hydroxylated wurtzite ZnO(0001) surface with 5.6 OH per nm² in bridge sites, surface Zn atom (bonded to 4 O, and to O of the adsorbate; 1.1 Å below the adsorbate-free surface's top heavy atom) beside reacted acetic acid (split into C2H3O2 (on Zn) and H (on O)), adsorption density 0.92 nm⁻² / r2SCAN ΔSCF on r2SCAN+rVV10 geometries (remark: the slab has an unscreened polarization field; other products may be lower) / final-state (screening) part of the Zn 2p3/2 shift (relative to the substrate's own line) 0.36 eV